DFT results

At the r2SCAN+rVV10 level, AgTi4 (space group I4/mmm) shows a density of states within about 0.2 eV of the Fermi level of 1.202 states/eV per atom. According to AM05, AgSn (space group P4/nmm) has a density of states within about 0.2 eV of the Fermi level of 0.423 states/eV per atom. At the rVV10 level, HfTiSe2Te2 (space group Pm) (under biaxial strain of +1.5% in the (100) plane, other dimensions fixed) shows a density of states within about 0.2 eV of the Fermi level of 0.370 states/eV per atom, an energy relative to the unstrained cell of 3.757 meV/atom and a mean in-plane stress, positive in tension of 1.522 GPa. At the LAK level, LaCoAl6 (space group P4/mmm) shows a density of states within about 0.2 eV of the Fermi level of 0.400 states/eV per atom. According to LDA, Nb4AuAlC2 (space group P-6m2) has a density of states within about 0.2 eV of the Fermi level of 0.379 states/eV per atom. According to vdW-DF3-opt2, TaZr3CN3 (space group P4mm) has a density of states within about 0.2 eV of the Fermi level of 0.327 states/eV per atom. At the HSE06 level, ScMnPt2 (space group I4/mmm) shows a density of states within about 0.2 eV of the Fermi level of 0.237 states/eV per atom, a spin polarisation near the Fermi level of -2.61 % and a largest spin moment on one atom of 4.439 μB. According to BLYP, VCu (space group Pm-3m) has a density of states within about 0.2 eV of the Fermi level of 1.162 states/eV per atom and a mean Fermi velocity of 2.160 10⁵ m/s. At the PBEsol+U level, MgLu2CoO6 (space group R-3) (remark: doubtful: the run may have ended in a false, metastable or unconverged electronic or spin state) shows a density of states within about 0.2 eV of the Fermi level of 0.305 states/eV per atom, a spin polarisation near the Fermi level of 87.21 % and a largest spin moment on one atom of 2.526 μB. According to mBEEF, Pb4GeSn3 (space group Cmm2) has a density of states within about 0.2 eV of the Fermi level of 0.186 states/eV per atom. According to HSE12, HfPdGeSi (space group Pmn2_1) (lattice parameters set to TiPdGeSi values) has a density of states within about 0.2 eV of the Fermi level of 0.264 states/eV per atom. According to LDA (VWN), Ga2AlP2As (space group P-3m1) has a density of states within about 0.2 eV of the Fermi level of 0.433 states/eV per atom. At the r²SCAN level, TaNbZn (space group P4/nmm) shows a density of states within about 0.2 eV of the Fermi level of 0.923 states/eV per atom, a Drude plasma energy (mean over directions) of 4.452 eV, a Drude plasma energy (in the basal plane) of 4.940 eV, a Drude plasma energy (along c) of 3.265 eV, a resistivity times mean free path, ρλ (mean over directions) of 10.29 10⁻¹⁶ Ω m² and a resistivity times mean free path, ρλ (in the basal plane) of 8.547 10⁻¹⁶ Ω m². According to HSE06, BaSrPdAg (space group Amm2) (biaxially strained by +2% in the (001) plane) has a density of states within about 0.2 eV of the Fermi level of 0.455 states/eV per atom, a mean Fermi velocity of 5.410 10⁵ m/s, an energy relative to the unstrained cell of 3.756 meV/atom and a mean in-plane stress, positive in tension of 0.902 GPa. At the r²SCAN level, MnSnN2 (space group I-42d) (remark: not the ground state) shows a density of states within about 0.2 eV of the Fermi level of 0.072 states/eV per atom, a spin polarisation near the Fermi level of 81.35 % and a largest spin moment on one atom of 4.169 μB. At the r²SCAN level, NbPt (space group Pmma) shows a density of states within about 0.2 eV of the Fermi level of 0.823 states/eV per atom, a mean Fermi velocity of 4.228 10⁵ m/s, a Drude plasma energy (mean over directions) of 5.793 eV and a resistivity times mean free path, ρλ (mean over directions) of 8.596 10⁻¹⁶ Ω m².